crystal & case & theory & remark & vdW gap d_vdW between layers 1 and 2 from the bottom (atomic plane to atomic plane) [angstrom] & vdW gap d_vdW between layers 2 and 3 from the bottom (atomic plane to atomic plane) [angstrom] \\
\hline
3-layer stack of BN in Ab Bc Ab stacking & atomic planes listed from the bottom, A/B/C for anions and a/b/c for cations & DFT-LDA & not checked against measurements & 3.226 & 3.226 \\